According to GFN1-xTB (tight binding), B2NAs (R3m) (remark: doubtful: so small a gap may close between the k-points) has a calculated electronic band gap of 0.08 eV. At the r²SCAN+D3(BJ) level, a neutral vacant Te site (6-fold site) in rhombohedral Sb2Te3 (35-atom supercell) shows an average outward displacement of the defect's nearest neighbors of -0.103 Å and a maximum change in position of a host atom of 0.151 Å. At the PBEsol level, 2H delafossite CuAlO2 (11-20) (7.1-Å-thick slab) shows a calculated minimum vertical band gap of 1.537 eV. At the LAK level, Li3Cl2I (1 0 0) (I4/mmm) (9.7-Å-thick slab) (remark: doubtful: the cell's symmetry or starting geometry may have kept it from a lower structure) shows a calculated electronic band gap of 3.44 eV. At the SevenNet-l3i5 (machine-learned potential) level, K substituting for Ba (site 1 of 3) in Ba3CdF8 (Pm) (1 in 6) shows a ΔE_sub of 5.17 eV. At the r2SCAN level, Ba2TeS5 (Cmm2) (remark: doubtful: the cell and its end members may not have kept one structure) shows an alloy formation enthalpy from the P-421m parent compounds BaTe3 and BaS3 of -11.64 meV/atom. At the PBE level, MgZnO2 (1 0 0) (Pmn21) (9.9-Å-thick slab) shows an electron affinity χ of 3.69 eV. At the HSE06@PBE level, SiGe (1 0 0) (Pmma) (11.9-Å-thick slab passivated with hydrogen) shows a calculated electronic band gap of 1.56 eV. In the lab, Si0.5Ge0.5 (alloy, amorphous) shows an optical gap of 1.43 eV (film, hydrogenated a-Si,Ge:H, about 50 at.% Ge, magnetron sputtered, Tauc plot). At the RPBE level, CrFeTe2 (11-20) (P-3m1) (6.0-Å-thick slab) shows a calculated electronic band gap of 0.00 eV. According to PBEsol, HfNbAlC (P-3m1) (remark: doubtful: it includes the strain energy of another functional's geometry) has a formation energy of -0.66 eV/atom. According to PBEsol, a neutral native In interstitial in In2AsSb (P3m1) (36-site supercell, all Δμ = 0 relative to the elemental phases) (remark: doubtful) has an E_form of 1.07 eV. At the GFN1-xTB (tight binding) level, HfZrTi6N8 (Amm2) shows a bulk elastic modulus of 226 GPa. According to HSE06, a substitutional Hf impurity at the vanadium site (site 2 of 2) in a sheet of V2MoO8 (substituted fraction x = 1/6) (remark: doubtful) has a valence band maximum below the vacuum level of 9.57 eV. At the r2SCAN level, hexagonal ZnTiO3 (0001) (9.2-Å-thick slab) shows a surface energy per unit area of 0.73 J/m^2. At the HSE06@PBE level, the (010) surface of Ga3AlP2As2 (Cm) (3.9 Å film) shows a valence band maximum below the vacuum level of 5.91 eV. At the PBEsol level, the (010) surface of BGaAlP3 (Imm2) (7.2 Å film) shows a surface energy per unit area of 0.96 J/m^2. At the LDA+U level, the (100) surface of Cu2CoO3 (Pmmn) (5.7 Å film) (remark: not the ground state; doubtful: it includes the strain energy of another functional's geometry) shows a surface energy per unit area of 1.84 J/m^2. According to PBEsol, Ti2TaWN2 (1 1 0) (P4mm) (4.3-Å-thick slab) has a mean NN distance of 2.001 Å, a film thickness measured between the outermost atomic centers of 2.598 Å and a minimum interatomic distance of 1.941 Å. At the PBE level, GaNbC2 (P63mc) shows a lattice constant a of 3.434 Å and a cell length c of 10.87 Å. At the LDA+SOC level, a (100) film of BaZn2Sn2 (about 7 Å thick) shows a N(E) within ~0.2 eV of EF of 0.423 states/eV per atom. According to PBE, a neutral vacant Hg site in B2 LaHg (Hg-rich limit, 32-atom supercell) has an E_form of 1.52 eV. According to WC, Ruddlesden-Popper Ba2PbO4 (0 0 1) (19.9-Å-thick slab) (remark: doubtful: it includes the strain energy of another functional's geometry) has a surface energy per unit area of 0.59 J/m^2. According to PET-OMat-S (machine-learned potential), alpha-Fe (0 0 1) (10.1-Å-thick slab) has a surface energy per unit area of 2.67 J/m^2. In experiments on Fe (δ, Im-3m), the mean surface energy is 2.08 J/m² (polycrystal). According to PBEsol, GaAl3O6 (11-20) (R-3) (4.8-Å-thick slab) has a mean NN distance of 1.762 Å, a film thickness measured between the outermost atomic centers of 4.111 Å and a minimum interatomic distance of 1.698 Å. According to r2SCAN, Sn2SiGeO8 (Immm) (remark: doubtful: it includes the strain energy of another functional's geometry) has a formation energy of -2.05 eV/atom. At the PBEsol level, a neutral vacant Se site (site 2 of 3) in Sn4S5Se3 (Cm) (24-atom supercell) shows an average outward displacement of the defect's nearest neighbors of 0.049 Å and a maximum change in position of a host atom of 0.547 Å. At the r2SCAN level, CoPt2Ni2 (0 1 0) (Imm2) (3.6-Å-thick slab) shows a vacuum work function of 4.89 eV. At the r2SCAN level, BPS4 (1 0 0) (I-4) (10.6-Å-thick slab) shows an electron affinity χ of 3.33 eV. At the r2SCAN level, a sheet of In2TeSe (remark: doubtful) shows an electron affinity χ of 4.06 eV. According to optB88-vdW, a neutral vacant Si site (next to 6 Hf and 2 Si) in C49 HfSi2 (Hf-rich limit, 30-atom supercell) (remark: doubtful: it includes the strain energy of another functional's geometry) has an E_form of -0.19 eV. At the PET-MAD-S 1.6 (machine-learned potential) level, MgAl2 (Cmcm) shows a formation energy of 0.03 eV/atom. At the PBEsol level, the (010) surface of SnSiO4 (Cmmm) (12.9 Å film) shows a surface energy per unit area of 1.23 J/m^2.